compound	symmetry	system	measured	functional	computed direct gap Eg^dir [eV]
Cs2CdGe3S8	P212121	on the r2SCAN+rVV10 structure	band gap 3.38 eV (orthorhombic)	HISS	3.89
hexagonal Hg3AsS4Cl	P6_3mc, no. 186	with r2SCAN cell and atomic positions	-	G₀W₀@r2SCAN	3.04